First-principles data

(100)-oriented Bi₂SSe₂ surface (space group No. 62), 11.5 Å film by HSE06 -> calculated band gap 1.64 eV
CoPtO₂ delafossite, manganese on the platinum site (Mn(Pt)), 1 in 7 by r²SCAN -> density of states within about 0.4 eV of the Fermi level 0.171 states/eV per atom, spin polarisation near the Fermi level 9.95 %, net spin moment of the cell 4.164 μB, largest spin moment on one atom 4.037 μB
B2 NpTe, selenium on the tellurium site (Se(Te)), 1 in 16 by GGA-PBEsol -> lattice constant a 3.683 Å, mean distance from the doped site to its 8 nearest neighbours 3.128 Å, change in volume per atom -0.956 %
La-Au-Ag compound La₃AuAg₃ (space group No. 44), (010) slab, 9.4 Å film by r²SCAN+SOC -> work function 3.25 eV